At the r²SCAN level, hexagonal lutetium nickel silicide (LuNi₂Si) (P6₃/mmc) shows a K_0 of 127 GPa. At the r2SCAN+rVV10 level, KAlGe3O8 (P-3m1) shows a K_0 of 68 GPa. At the PBE level, tetragonal vanadium manganese iron silicide (VMnFeSi) (P4/nmm) shows a K_0 of 254 GPa. At the r²SCAN level, tetragonal Au₃In intermetallic (I4/mmm) shows a K_0 of 128 GPa.